DFT results

- bare Cu(111), dicarbonyl(cyclopentadienyl)cobalt adsorbed on a full inhibitor layer of butanethiol (bound by BuSH → C4H9S* + ½ H2; 6.1 per nm²), 1.48 nm² cell: r²SCAN+rVV10 (remark: not checked against measurements) molecular adsorption energy (negative if bound) -0.37 eV